Task: estimate the r²SCAN+rVV10//rev-vdW-DF2 result for the reaction Ru(EtCp)(dmpd)* → Ru(EtCp)* + dmpd* on Ru(10-15) precovered with 1.2 dmpd per nm² (1.69 nm² cell, dmpd: 2,4-dimethylpentadienyl) (remark: the same calculation in rev-vdW-DF2 missed its lab check on clean surfaces' barriers; the clean surface was searched harder than the layer).
Answer: difference in gas-referenced transition-state energy between the covered and clean surfaces (covered − clean) 1.94 eV

Q: What does r²SCAN+rVV10//rev-vdW-DF2 give for the reaction Ir(cod)(Cp)* → Ir(cyclo[CCH2CH2CHCHCH2CH2CH])(Cp)* + H* on Ir(211) precovered with 7.7 CO per nm² (1.82 nm² cell, cod: 1,5-cyclooctadiene) (remark: the same calculation in rev-vdW-DF2 missed its lab check on clean surfaces' barriers; the clean surface was searched harder than the layer; it binds differently on the clean surface)?
A: The difference in gas-referenced transition-state energy between the covered and clean surfaces (covered − clean) is 2.03 eV.

Task: estimate the optB88-vdW//rev-vdW-DF2 result for the surface reaction AlH(CH3)2(ads) → Al(CH3)2(ads) + H(ads) on RhAl(110) (Al/Rh termination, Al precoverage 15.8 nm⁻²) (A = 1.01 nm²) (remark: the same calculation in rev-vdW-DF2 missed its lab check on clean surfaces' barriers; the surface itself rearranges; the clean surface was searched harder than the layer; the clean surface's value is doubtful).
Answer: difference in gas-referenced transition-state energy between the covered and clean surfaces (covered − clean) 1.07 eV

Task: estimate the rev-vdW-DF2 result for the reaction (Cp)* → cyclo[CCHCHCHCH]* + H* on Si-terminated NiSi2(111) precovered with 7.8 O per nm² (A = 1.15 nm²) (remark: this method missed its lab check on clean surfaces' barriers; the layer has a lower arrangement that the search missed; the surface itself rearranges; counts from the reactant's rearranged layer; the search may have missed a lower arrangement of the layer; may include a further rebuilding of the surface).
Answer: difference in gas-referenced transition-state energy between the covered and clean surfaces (covered − clean) 0.15 eV

Q: What does rev-vdW-DF2 give for the reaction H2O* + F* → HF* + OH* on Mo(321) precovered with 10.8 F per nm² (1.11 nm² cell) (remark: this method missed its lab check on clean surfaces' barriers; it binds differently on the clean surface)?
A: The difference in gas-referenced transition-state energy between the covered and clean surfaces (covered − clean) is 1.28 eV.

Q: What does optB88-vdW//rev-vdW-DF2 give for the reaction Cu(dmap)2* → Cu(CH3N(CH3)CH2C(CH3)O)(dmap)* + H* on Al-terminated θ-CuAl2(001) precovered with 16.4 H per nm² (1.83 nm² cell, dmap: 1-dimethylamino-2-propoxide) (remark: the same calculation in rev-vdW-DF2 missed its lab check on clean surfaces' barriers; the saddle has no imaginary mode on a rigid slab; the surface itself rearranges; the layer rearranges into a higher form than its reference, and a lower one may exist; may include a further rebuilding of the surface; the clean surface was searched harder than the layer)?
A: The difference in gas-referenced transition-state energy between the covered and clean surfaces (covered − clean) is 1.83 eV.

Q: What does rev-vdW-DF2 give for the reaction SiH2I2* → SiHI2* + H* on Si-terminated TaSi2(10-12) precovered with 15.7 F per nm² (1.53 nm² cell) (remark: this method missed its lab check on clean surfaces' barriers; the layer has a lower arrangement that the search missed; the surface itself rearranges; the layer rearranges into a lower form than its reference; the search may have missed a lower arrangement of the layer; may include a further rebuilding of the surface; it binds differently on the clean surface; the clean surface's value is doubtful)?
A: The difference in gas-referenced transition-state energy between the covered and clean surfaces (covered − clean) is 1.81 eV.

Task: estimate the rev-vdW-DF2 result for MoF5* dissociation into MoF4* and F* on the Si-terminated (112) surface of tetragonal MoSi2 with 6.5 preadsorbed Cl atoms per nm² (A = 1.24 nm²) (remark: this method missed its lab check on clean surfaces' barriers; the surface itself rearranges; the layer rearranges into a higher form than its reference, and a lower one may exist; may include a further rebuilding of the surface; it binds differently on the clean surface).
Answer: difference in gas-referenced transition-state energy between the covered and clean surfaces (covered − clean) 1.85 eV

Q: What does rev-vdW-DF2 give for RhH(CO)4(a) → Rh(CO)4(a) + H(a) on the Rh(111) surface with a preadsorbed hydrogen density of 9.9 atoms/nm² (A = 1.01 nm²) (remark: this method missed its lab check on clean surfaces' barriers; the clean surface's value is doubtful)?
A: The difference in gas-referenced transition-state energy between the covered and clean surfaces (covered − clean) is 0.30 eV.

Task: estimate the r²SCAN+rVV10//rev-vdW-DF2 result for SiH3N(CH3)2* dissociation into SiH2N(CH3)2* and H* on the Si-terminated (112) surface of tetragonal WSi2 with 14.5 preadsorbed F atoms per nm² (A = 1.24 nm²) (remark: the same calculation in rev-vdW-DF2 missed its lab check on clean surfaces' barriers; the layer has a lower arrangement that the search missed; the surface itself rearranges; the layer rearranges into a higher form than its reference, and a lower one may exist; may include a further rebuilding of the surface; it binds differently on the clean surface).
Answer: difference in gas-referenced transition-state energy between the covered and clean surfaces (covered − clean) 0.95 eV

Task: estimate the rev-vdW-DF2 result for H2* → 2 H* on Al-terminated Al3Ta(110) with 6.5 I atoms per nm² preadsorbed (A = 1.4 nm²) (remark: this method missed its lab check on clean surfaces' barriers; the layer has a lower arrangement that the search missed; the layer rearranges into a higher form than its reference, and a lower one may exist; the saddle is mainly another motion than the bond's breaking; it binds differently on the clean surface).
Answer: difference in gas-referenced transition-state energy between the covered and clean surfaces (covered − clean) -0.18 eV

Task: estimate the RPBE//rev-vdW-DF2 result for the reaction Si2H6* → 2 SiH3* on Si-terminated Mo3Si(110) precovered with 3.7 N(CH3)2 per nm² (1.35 nm² cell) (remark: the layer rearranges into a higher form than its reference, and a lower one may exist; the search may have missed a lower arrangement of the layer; the clean surface's value is doubtful; the top lies below the separated reactants or products).
Answer: difference in gas-referenced transition-state energy between the covered and clean surfaces (covered − clean) 0.65 eV

Task: estimate the RPBE//rev-vdW-DF2 result for the reaction NiCp2* → Ni(Cp)* + (Cp)* on Ni/Si-terminated NiSi(111) precovered with 1.3 (Cp) per nm² (A = 1.54 nm²) (remark: the saddle is mainly another motion than the bond's breaking; the clean surface's value is doubtful).
Answer: difference in gas-referenced transition-state energy between the covered and clean surfaces (covered − clean) 0.01 eV

Task: estimate the optB88-vdW//rev-vdW-DF2 result for the reaction Ti(N(CH3)2)2Cl2* → Ti(N(CH3)2)Cl2* + N(CH3)2* on Si-terminated C54-TiSi2(111) precovered with 8.8 Si per nm² (A = 1.36 nm²) (remark: the same calculation in rev-vdW-DF2 missed its lab check on clean surfaces' barriers; DFT didn't follow the whole path; it binds differently on the clean surface).
Answer: difference in gas-referenced transition-state energy between the covered and clean surfaces (covered − clean) 0.84 eV

Task: estimate the rev-vdW-DF2 result for the decomposition of SiH3N(CH3)2* to SiH2N(CH3)2* + H* over silicon-terminated NbSi2(10-12) with preadsorbed fluorine (16.3 atoms/nm²) (A = 1.53 nm²) (remark: this method missed its lab check on clean surfaces' barriers; the layer has a lower arrangement that the search missed; the surface itself rearranges; the layer rearranges into a higher form than its reference, and a lower one may exist; may include a further rebuilding of the surface; it binds differently on the clean surface).
Answer: difference in gas-referenced transition-state energy between the covered and clean surfaces (covered − clean) 2.04 eV

Q: What does rev-vdW-DF2 give for the reaction CoCp(CO)2* → Co(cyclo[CCHCHCHCH])(CO)2* + H* on Si-terminated CoSi2(111) precovered with 3.4 (Cp) per nm² (A = 1.49 nm²) (remark: this method missed its lab check on clean surfaces' barriers; the barrier may be far too high, as the path may not begin at the reactant's lowest pose; the surface itself rearranges; the layer rearranges into a higher form than its reference, and a lower one may exist; the search may have missed a lower arrangement of the layer; it binds differently on the clean surface)?
A: The difference in gas-referenced transition-state energy between the covered and clean surfaces (covered − clean) is 1.76 eV.

Q: What does r²SCAN+rVV10//rev-vdW-DF2 give for the reaction SiH4* → SiH3* + H* on Si-terminated PtSi(011) (axes b < a < c) precovered with 3.8 CH2CHCH2 per nm² (A = 1.58 nm²) (remark: the same calculation in rev-vdW-DF2 missed its lab check on clean surfaces' barriers; the barrier may be too low, as DFT didn't follow the whole path; it binds differently on the clean surface)?
A: The difference in gas-referenced transition-state energy between the covered and clean surfaces (covered − clean) is 0.22 eV.

Q: What does optB88-vdW//rev-vdW-DF2 give for the reaction Co(Me-amd)2* → Co(CH3NC(CH3)NCH2)(Me-amd)* + H* on Co/Si-terminated CoSi(100) precovered with 20.5 Co per nm² (1.56 nm² cell, Me-amd: N,N'-dimethylacetamidinate) (remark: the same calculation in rev-vdW-DF2 missed its lab check on clean surfaces' barriers; the clean surface was searched harder than the layer; it binds differently on the clean surface)?
A: The difference in gas-referenced transition-state energy between the covered and clean surfaces (covered − clean) is -0.55 eV.

Task: estimate the r²SCAN+rVV10//rev-vdW-DF2 result for the reaction Sc(acac)3* → Sc(acac)2* + acac* on Al/Sc-terminated Al3Sc(111) precovered with 4.9 CH3 per nm² (2.03 nm² cell, acac: acetylacetonate) (remark: the same calculation in rev-vdW-DF2 missed its lab check on clean surfaces' barriers; DFT didn't follow the whole path; it binds differently on the clean surface).
Answer: difference in gas-referenced transition-state energy between the covered and clean surfaces (covered − clean) 1.88 eV

Task: estimate the r²SCAN+rVV10//rev-vdW-DF2 result for the reaction Al(CH3)3* → Al(CH3)2* + CH3* on Al-terminated γ-TiAl(110) precovered with 6.6 I per nm² (A = 1.37 nm²) (remark: the same calculation in rev-vdW-DF2 missed its lab check on clean surfaces' barriers; the saddle has no imaginary mode on a rigid slab; the surface itself rearranges; the layer rearranges into a higher form than its reference, and a lower one may exist; may include a further rebuilding of the surface; getting through the layer probably has a higher barrier; the slab's lower magnetic state isn't used; it binds differently on the clean surface).
Answer: difference in gas-referenced transition-state energy between the covered and clean surfaces (covered − clean) 2.08 eV

Task: estimate the optB88-vdW//rev-vdW-DF2 result for Cl elimination from adsorbed IrCl(CO)3 to adsorbed Ir(CO)3 on Si-terminated IrSi(011) (lattice axes b < a < c) carrying 19.1 Ir/nm² (A = 1.57 nm²) (remark: the same calculation in rev-vdW-DF2 missed its lab check on clean surfaces' barriers; the clean surface's value is doubtful; it binds differently on the clean surface).
Answer: difference in gas-referenced transition-state energy between the covered and clean surfaces (covered − clean) -0.89 eV